At the HSE06 level, the complex formed by a Mg dopant on a B site and a N-site vacancy in boron nitride (space group F-43m) (charge +1, spin 1/2, about C3v symmetry, nucleus: B with 4 N at 1.55 to 1.57 Å, 2.58 Å from the atom with the most spin, mean of 3 alike) (remark: the sign means little, as η is near 1) shows a nuclear quadrupole coupling constant of ¹¹B of -0.34 MHz and a quadrupole asymmetry parameter of 0.95. According to HSE06 on r2SCAN geometries, an O atom (bonded to 4 In; 3.05 Å from the defect) at interstitial H (charge +1; as a hydroxyl; nearest metals In at 2.4 Å, In at 2.7 Å, In at 2.8 Å, In at 2.9 Å and In at 3.7 Å) in am-In2O3 (remark: such values missed their lab check; a learned potential made the glass) has a C_Q(¹⁷O) of -4.31 MHz. According to LAK with a full core hole on r2SCAN geometries, an O atom (neighbours Ga at 1.81 Å (which has 4 O), Zn at 2.01 Å (4 O), In at 2.08 Å (5 O)) in underdense amorphous InGaZnO4 of density 5.24 g/cm³ (pristine structure from quench run 8, 1 eV line broadening, absolute energy scale set by the measured peak of ZnO) (remark: such values missed their lab check; a learned potential made the glass) has a photon energy at which the O K-edge absorption cross section first reaches 0.25 Mb of 531.65 eV, a centre of gravity of the oxygen K-edge X-ray absorption spectrum over 528–548 eV of 538.50 eV, a position of the 1st of 3 absorption peaks at the O K edge of 534.2 eV, an O K-edge NEXAFS peak energy (2nd peak out of 3) of 538.1 eV and an O K-edge XANES peak position (peak 3 of 3) of 542.4 eV. According to r2SCAN+rVV10, the band of the rock of CH2 bonded to C and Si (mixed with the rock of CH3 bonded to C; rock of CH2 bonded to two C; the higher in wavenumber of 2 such; one mode per cell) at the reacting site after the step O-H* + Si(nPr)Cl3 → O-Si(nPr)Cl2* + HCl on hydroxylated m-HfO2(-111) surface (OH coverage: 2.3 nm⁻² terminal, 2.3 nm⁻² bridging) (1.3 nm² per periodic cell) (remark: such values missed their lab check in r2SCAN+rVV10; the product may have lower forms) has a harmonic frequency of 820 cm^-1. According to RPBE, a lone Bi ad-atom on Ti(0001) (remark: the same calculation in r2SCAN+rVV10 missed its lab check on metal adatoms) has an atomic adsorption energy with respect to the isolated atom (negative means binding) of -3.634 eV. According to rev-vdW-DF2, an ordered monolayer of the carboxylic acid C8H8O2 (R-COOH → RCOO* + ½ H2, R = benzyl) on bare Ta(110) surface (2-molecule cell, 3.72 molecules/nm²) (remark: not checked against measurements; a carboxylate has bent over, and binds through its carbon too) has a grafting energy per molecule from the vapour onto the ungrafted surface (favourable when negative) of -3.87 eV and a reaction energy per unit area relative to the uncoated surface and gas-phase molecules (negative = favorable) of -14.4 eV/nm². According to r2SCAN+rVV10, an N atom (in C3H11AlN; bonded to 3 C and Al) of reacted AlH3(NMe3) (split into C3H11AlN (on Mo) and H (on Mo)) on bare Mo(110) (coverage 0.89 per nm²) (remark: other products may be lower) has a r(N-C) of 1.48 Å, a r(N-Al) of 1.99 Å and a height above the topmost non-hydrogen atom of the adsorbate-free surface of 4.0 Å. According to r2SCAN on HSE06 geometries, C on O's site next to Y on Al's site in α-Al2O3 (space group R-3c) (charge +1, spin 1/2, about C1 symmetry, nucleus: Al with 5 O at 1.84 to 1.99 Å and 1 C at 1.98 Å, 1.98 Å from the atom with the most spin) (remark: a lower, rearranged state exists; the isotropic part lacks core polarization) has a ²⁷Al Fermi contact coupling A_iso of -37.5 MHz and a ²⁷Al anisotropic hyperfine constant b (A∥ = a + 2b) of 0.66 MHz. At the PBEsol level, Cr on In's site in zinc-blende InP (space group F-43m) (neutral, 3 unpaired electrons) (remark: its small supercell probably lowers the symmetry; rough, as its electronic state depends on the k-points) shows a d(Cr–P) for the 4 closest P atoms of 2.34 Å. According to HSE06, the complex formed by an Ag dopant on a Zn site and an In dopant on a Zn site in wurtzite zinc monoxide (space group P63mc) (charge +1, spin 1/2, about C1 symmetry, nucleus: O with 3 Zn at 1.97 to 1.98 Å and 1 Ag at 2.19 Å, 2.19 Å from the atom with the most spin) has an oxygen-17 hyperfine interaction tensor eigenvalue closest to zero of -15.0 MHz, an intermediate-magnitude principal value of the ¹⁷O hyperfine tensor of -15.1 MHz, a ¹⁷O HFC principal value A_ii (greatest in magnitude) of -106 MHz and a core-polarization contribution to the ¹⁷O isotropic hyperfine coupling constant of 26.1 MHz. According to PBEsol ΔSCF on r2SCAN+rVV10 geometries, a surface Si atom (bonded to H and 3 Si; 1.1 Å below the adsorbate-free surface's top heavy atom) beside reacted EtSH (split into C2H5S (on Si) and H (on Si)) on unpassivated Si(111) surface in the 2×2 adatom–rest-atom structure (θ = 0.65 nm⁻²) (remark: its lab check passed, but had no case like this; the real surface's full reconstruction is left out; other products may be lower) has a Si 2p3/2 core-level binding energy (CLBE, from the surface's pre-adsorption vacuum level, aligned to one measured peak) of 104.38 eV and a ΔE_B(Si 2p3/2) relative to the substrate line of 0.15 eV. According to ωB97M-V//ωB97X-D3(BJ), the gas-phase dissociation Hf(allyl)(NMe2)3 → Hf(allyl)(NMe2)2 + NMe2 (remark: not checked against measurements) has a bond dissociation energy D_0 of 3.59 eV. According to r2SCAN+rVV10, an isolated slab with 6 metal-atom layers built from bulk ferroelectric Pca21 ZrO2 in the (010) orientation (P ∥ c, bare 2×1 surface cell (54 Å²), 1 Ge_Zr in the middle of the film) (remark: not checked against measurements; the k-mesh can miss a band edge) has a depth of the valence band maximum below the higher of the two surface vacuum levels of 8.04 eV, an ionization energy of the surface with the lower vacuum level of 7.85 eV, an electron affinity (EA) at the higher-vacuum-level face of 4.33 eV, an electron affinity E_ea of the termination with the lower vacuum energy of 4.14 eV and a theoretical band-gap energy (counting any surface states) of 3.7 eV. At the r2SCAN+rVV10 level, Mg_4 on α-cristobalite SiO2(101) with 4.9 F/nm² (lowest-energy structure found, unreacted with the surface) (remark: this method missed its lab check) shows an average adatom–adatom binding energy per atom of the cluster, isolated-adatom reference (positive = attractive) of 0.38 eV, a detachment energy of one atom to an isolated adatom of 1.00 eV, an excess energy per atom relative to the bulk metal of 1.30 eV, a cohesive energy per atom of the adsorbed cluster, including its bonding to the surface, vs. free atoms (positive = bound) of 0.51 eV and a fragmentation energy, N → 2 + 2 atoms, both fragments adsorbed of 1.29 eV. At the HSE06 on r2SCAN+rVV10 geometries level, a ZrS2-supported ZrSSe layer (Se-Zr-S upward) in AbC BaC registry (stacking written from the bottom layer up, anion sites capitalized, lattice mismatch fully accommodated by strain) (remark: not checked against measurements) shows an E_v(Γ) vs. top-surface vacuum level of -6.383 eV, a wavefunction weight on layer 1 from the bottom at the valence band edge E_v of 0.00 %, a wavefunction weight on layer 2 from the bottom at the valence band edge E_v of 100 %, a CBM at M vs. vacuum (top surface) of -5.061 eV, a layer 1 contribution to the CBM (layers counted from the bottom) of 89 % and a layer 2 contribution to the CBM (layers counted from the bottom) of 11 %. According to ωB97M-V//ωB97X-D3(BJ), the gas-phase dissociative ionization e⁻ + NiMe2(cod) → NiMe2⁺ + cod + 2 e⁻ (cod: 1,5-cyclooctadiene) (remark: not checked against measurements) has a thermodynamic threshold energy at 0 K of 9.11 eV. According to HSE06, Ca on Al's site in wurtzite AlN (space group P63mc) (charge 0, spin 1/2, about Cs symmetry, nucleus: N with 4 Al at 1.86 to 1.90 Å, 2.78 Å from the atom with the most spin, mean of 2 alike) has a ¹⁴N isotropic hyperfine coupling constant of 3.71 MHz, a ¹⁴N anisotropic hyperfine constant b (A∥ = a + 2b) of 3.29 MHz, a ¹⁴N quadrupole coupling constant e²qQ/h of -0.08 MHz, a site spin magnetisation (Voronoi-cell integration) of 0.057 electrons, a net s-electron spin within the atom's projector augmented-wave sphere of 0.002 electrons and a net p-electron spin within the atom's projector augmented-wave sphere of 0.043 electrons. According to LC-ωPBE-D3(BJ)/SMD//B3LYP-D4, the aqueous cleavage of the Hf-O bond of Hf(OH)F2-OHf(OH)3 (a cluster model of HfO2) by water (3 further explicit waters, in pure water, hydrolysis) (remark: this method missed its lab check; the change with temperature is unreliable; the metal has fewer neighbors than in many solids, so may react far more easily than its film; the metal may hold too few waters; ωB97M-V's barriers on metals are below measured ones; forms with a further bridge, which can be much lower, were left out) has a log10 k (Eyring, per bond, k in s⁻¹, 80 °C, pure water) of 3.5 and a log10 k (Eyring, per bond, k in s⁻¹, 160 °C, pure water) of 5.2. At the r2SCAN level, an O interstitial in magnesium monoxide (space group Fm-3m) (charge -2, Td symmetry, local vibrational mode: the only one, 3-fold degenerate) shows a fraction of the mode's kinetic energy on a nearby O atom (2nd largest contribution among 3 such atoms) of 0.04 and a normalised kinetic energy distribution (KED) weight of the O atom contributing 3rd most to the mode out of 3 nearby of 0.04. According to G₀W₀@r2SCAN + r2SCAN relaxation energies, a Pt dopant on an In site in ordered In0.125Al0.875N (space group Cm) (ordered alloy) (remark: spin-orbit coupling matters here, and is left out; less sure for a partly filled d or f shell; an unsure finite-size correction; the host's gap may be too narrow; not converged with the cell's size; not checked against measurements) has a (2-/3-) CTL above the VBM of 4.38 eV. At the ωB97M-V//r2SCAN+rVV10 level, the reaction Co(dmae)* + Cl* → Co vacancy + CoCl(dmae)(g) (dmae = 2-dimethylaminoethoxide) at a top Co atom (originally bonded to 5 Cl) on CoCl2 (10-14) surface (1.49 nm² slab cell) (remark: not checked against measurements; its electronic state is in doubt) shows an energy to desorb the etch product of 3.76 eV. At the HSE06 level, the complex formed by an Y dopant on a Zr site and a H interstitial defect in ordered Hf0.5Zr0.5O2 (space group Pc) (polar orthorhombic phase, Hf and Zr in alternate (001) planes, charge +1, spin 1/2, about C1 symmetry, nucleus: O with 2 Hf at 2.10 to 2.15 Å, 1 O at 2.34 Å and 1 Y at 2.40 Å, with the most spin) (remark: a lower, rearranged state exists) shows an oxygen-17 hyperfine interaction tensor eigenvalue closest to zero of 42.3 MHz, an intermediate-magnitude principal value of the ¹⁷O hyperfine tensor of 43.7 MHz, a ¹⁷O HFC principal value A_ii (greatest in magnitude) of -242 MHz and a core-polarization contribution to the ¹⁷O isotropic hyperfine coupling constant of 81.5 MHz. At the harmonic transition-state theory on r2SCAN+rVV10//rev-vdW-DF2 level, the surface reaction Ru(CH2CHCHCH2)(CO)3(ads) → Ru(CO)3(ads) + CH2CHCHCH2(ads) on NH-covered Ru(0001) (7.5 NH per nm²) (slab cell with a surface area of 1.59 nm²) (remark: the same calculation in rev-vdW-DF2 missed its lab check on clean surfaces' barriers; a ligand is bound by another atom than usual; the layer has a lower arrangement that the search missed; no saddle, and the path may rise further; may be too fast, as any rise to the separated fragments isn't counted) shows a log10(k_f/s⁻¹) at 200 °C of 1.8, a log10(k_f/s⁻¹) at 300 °C of 4.2 and a log10(k_f/s⁻¹) at 400 °C of 5.8. According to HSE06, the complex formed by a F dopant on an O site and an O-site vacancy in zircon-type ZrSiO4 (charge -2, spin 1/2, about Cs symmetry, nucleus: O with 1 Si at 1.73 Å and 2 Zr at 2.10 to 2.23 Å, 3.89 Å from the atom with the most spin, mean of 2 alike) has a ¹⁷O A_iso of -16.4 MHz, an electron–nuclear dipolar coupling constant T for ¹⁷O (A∥ = A_iso + 2T) of -1.14 MHz, a nuclear quadrupole coupling constant of ¹⁷O of -2.87 MHz, a quadrupole asymmetry parameter of 0.87, a site spin magnetisation (Voronoi-cell integration) of 0.009 electrons and a net s-electron spin within the atom's projector augmented-wave sphere of 0.002 electrons. At the harmonic transition-state theory on rev-vdW-DF2 level, the reaction IrH(PF3)4* → Ir(PF3)4* + H* on Ir(111) precovered with 1.9 PF3 per nm² (1.61 nm² cell) (remark: this method missed its lab check on clean surfaces' barriers; an adsorbed state may be short-lived; only a state on top of the layer, and a chemisorbed one may have been missed; no saddle, as the path falls straight to the products; may be too fast, as any rise to the separated fragments isn't counted; further bonds break past the saddle) shows a log10(k_f/s⁻¹) at 200 °C of 9.4, a log10(k_f/s⁻¹) at 300 °C of 9.7 and a log10(k_f/s⁻¹) at 400 °C of 9.9. At the r2SCAN level, Os_i migration in niobium diboride (space group P6/mmm) (remark: not checked against measurements; the ideal crystal is unstable in this method) shows a migration barrier within the (001) plane of 3.91 eV, an upper-bound activation energy for migration in three dimensions of 4.30 eV, a formation energy of the highest transition state for Os migration, referenced to bulk Os of 11.28 eV, a true interstitial energy above the ground-state configuration on a host lattice site of 3.28 eV and an activation energy for migration as a true interstitial, with no stop on a host atom's site of 0.63 eV. According to optB88-vdW//rev-vdW-DF2, the reaction Ru(dmbd)(CO)3* → Ru(CO)3* + dmbd* on Al-terminated RuAl(100) precovered with 16.1 H per nm² (1.61 nm² cell, dmbd: 2,3-dimethylbutadiene) (remark: the same calculation in rev-vdW-DF2 missed its lab check on clean surfaces' barriers; DFT didn't follow the whole path; the clean surface's value is doubtful; it binds differently on the clean surface) has a difference in gas-referenced transition-state energy between the covered and clean surfaces (covered − clean) of -1.15 eV. According to HSE06 on r2SCAN geometries, a Ga atom (bonded to 4 O; 3.70 Å from the defect) at an O vacancy holding two H (charge 0; as two H on metals; the missing O was bonded to 3 Ga; nearest metals Ga at 1.9 Å, Ga at 2.3 Å, Ga at 2.7 Å, Ga at 3.0 Å and Ga at 3.3 Å) in amorphous In-Ga oxide (In:Ga = 1:2) (remark: such values missed their lab check; a learned potential made the glass; includes a lasting rearrangement of the glass) has a ⁷¹Ga C_Q of -14.8 MHz. At the r2SCAN with HSE06 band edges + a polaron self-interaction correction level, a Ca dopant on a Mg site in magnesium aluminium oxide spinel (remark: the host's gap may be too narrow) shows a (+/0) CTL above the VBM of 0.99 eV and a (+/0) CTL below the CBM of 6.19 eV. At the HSE06 level, the complex formed by a B dopant on a Si site and a N dopant on an O site in zircon-type hafnium(IV) silicate (charge +3, spin 1/2, about C1 symmetry, nucleus: O with 1 N at 1.17 Å and 2 Hf at 2.43 to 2.59 Å, 1.17 Å from the atom with the most spin) shows an oxygen-17 hyperfine interaction tensor eigenvalue closest to zero of 27.0 MHz, an intermediate-magnitude principal value of the ¹⁷O hyperfine tensor of 40.7 MHz, a ¹⁷O HFC principal value A_ii (greatest in magnitude) of -102 MHz and a core-polarization contribution to the ¹⁷O isotropic hyperfine coupling constant of 31.3 MHz. According to harmonic transition-state theory on rev-vdW-DF2, the decomposition of Al(CH3)2Cl* to Al(CH3)Cl* + CH3* on the (111) face of Al3Sc terminated by both aluminum and scandium and carrying 16.4 Al adatoms per square nanometer (slab cell with a surface area of 1.16 nm²) (remark: this method missed its lab check on clean surfaces' barriers; the saddle has no imaginary mode on a rigid slab; the surface itself rearranges; may be too fast, as any rise to the separated fragments isn't counted) has a reactive sticking coefficient at 300 °C (log10) of 0.0. At the ωB97M-V/SMD//B3LYP-D4 level, breaking of the Ge–O bond of cluster Ge(GeH3)(OH)2–OGeH3 (model of the native oxide on germanium) by OH⁻ ions in water (microsolvated by 3 extra waters, 1 mol/L etchant, associative route) (remark: this method missed its lab check) shows a reactant-complex free energy at 25 °C, referenced to the free reactants of 11.6 kJ mol⁻¹, a free energy of the Ge–O bond-forming transition state TS1 relative to the isolated reactants at 25 °C of 32.8 kJ mol⁻¹, a ΔG_IM relative to the sum of the isolated reactants (adduct intermediate, T = 25 °C) of 11.1 kJ mol⁻¹, a free energy of the second transition state (Ge–O bond breaking) relative to the isolated reactants at 25 °C of 30.9 kJ mol⁻¹ and a ΔG of the product complex vs. separated reactants (25 °C) of 6.8 kJ mol⁻¹.